{"compound": "CsCl-type ScAg", "method": "r2SCAN+rVV10", "magnetic moment [μB/atom]": 0.00}
{"compound": "antiperovskite K3OCl", "method": "DFT-HSE06", "magnetic moment [μB/atom]": 0.00}
{"compound": "NaMnCrBr6", "space_group": "P312", "method": "r2SCAN+U+rVV10", "magnetic moment [μB/atom]": 0.89}
{"compound": "AgBa2O3", "space_group": "Immm", "method": "DFT-r2SCAN", "magnetic moment [μB/atom]": 0.00}
{"compound": "NaAcBi2Te", "space_group": "P4/nmm", "method": "rev-vdW-DF2", "magnetic moment [μB/atom]": 0.00}
{"compound": "LiSbTeO6", "space_group": "P312", "method": "vdW-DF-cx", "magnetic moment [μB/atom]": 0.00}
{"compound": "Pb(HCO2)2", "space_group": "P2_1/c", "method": "DFT-r2SCAN", "magnetic moment [μB/atom]": 0.00}
{"compound": "Y3GaBr3", "space_group": "Pm-3m", "method": "r2SCAN+rVV10", "magnetic moment [μB/atom]": 0.00}